Calculated properties

| Crystal | Symmetry | System | Theory | Remark | Result | experimental value |
|---|---|---|---|---|---|---|
| Ti3MoCu2 | P4/mmm | - | DFT (r2SCAN) | - | atomic volume 14.8 Å³ per atom | - |
| tetragonal Ta8MnFeP2 | P4/m | (2+2) SL | MS0 | - | magnetic moment per atom 0.14 Bohr magnetons per atom | - |
| Mn2Ga2Se5 | - | nanosheet, two monolayers stacked with a 180° twist, selenium above deeper-lying selenium | BEEF-vdW | - | magnetic moment per atom 1.08 Bohr magnetons per atom | - |
| lutetium oxybromide | - | nanosheet, two monolayers stacked with a 180° twist, bromine above oxygen | r2SCAN+D3(BJ) | - | valence band maximum below the vacuum level 7.42 eV | - |
| TaPt3 | P-6m2 | - | MACE-MPA-0 (machine-learned potential) | - | GH 48.05 GPa; Young's modulus E in the Hill approximation 134.6 GPa; C11 306.3 GPa; C12 207.4 GPa; C13 163.3 GPa; C33 358.7 GPa | - |
| orthorhombic ZrTiTaVN2 | Pma2 | (2+2) SL | DFT (LDA) | doubtful: it includes the strain energy of another functional's geometry | E_f -1.56 eV per atom | - |
| CaSeO4 | I41/a | - | DFT (LDA) | doubtful: it includes the strain energy of another functional's geometry | E_f -1.95 eV per atom | CaSeO4 (phase not stated): formation enthalpy = -265.25 kcal/mol (298 K) |
| Ni2BiSb | Amm2 | - | DFT (r2SCAN) | - | E_f 0.04 eV per atom | - |
| VMnCr | Cmmm | 1 + 1 superlattice | DFT (r2SCAN) | - | mean Mn–neighbor distance (8 nearest neighbors) 2.459 Å | - |
| tetragonal La2Y2Mg2AlGa | P4mm | (1+1) SL | DFT (r2SCAN) | - | calculated band-gap energy 0.00 eV | - |
| trigonal AgLaPd2Al2 | P-3m1 | - | DFT (PBEsol) | - | atomic volume 18.9 Å³ per atom | - |
| TaNbPt | Fmmm | - | HISS+SOC | - | calculated band-gap energy 0.00 eV | - |
| hexagonal Nb4Co6SiGe | P-6m2 | (2+2) SL | DFT (PBEsol) | - | atomic volume 12.6 Å³ per atom | - |
| tetragonal MnCo3Al4 | P4/mmm | - | DFT (LDA) | - | E_f -0.55 eV per atom | - |
| orthorhombic VPdPt | Pmmn | (2+2) SL | DFT (PBEsol) | - | density of states within about 0.4 eV of the Fermi energy 0.764 states/eV per atom; GH 111.6 GPa; Young's modulus E in the Hill approximation 291.4 GPa; Poisson's ratio νH in the Hill approximation 0.305; longitudinal sound velocity vl (polycrystalline) 5.349 km/s; transverse wave speed cT in a polycrystalline solid 2.832 km/s | - |
| orthorhombic RbGaS2 | Ama2 | - | PET-OMat-S (machine-learned potential) | - | Γ-point frequency of the computational cell's topmost phonon branch 379.8 1/cm | - |